## an N dangling bond (backed by three Ga) near the interface of Si3N4 on GaN(1-100), 0.8 Å into the GaN from interface 1, Fermi level at the VBM of GaN, against H2 molecules
DFT (r2SCAN) results
remark: one site in one model; the carrier is trapped on other atoms nearby; not checked against measurements
E_f from the H-passivated site, q = 0: 2.23 eV

## •C(C)_3 defect near the interface of SiO₂ on diamond(111), 0.9 Å into the diamond from interface 2, Fermi level at the VBM of diamond, against H2 molecules
HISS results
remark: one site in one model; not checked against measurements
E_f from the H-passivated site, q = +1: 2.13 eV
E_f from the H-passivated site, q = 0: 2.27 eV
E_f from the H-passivated site, q = -1: 6.01 eV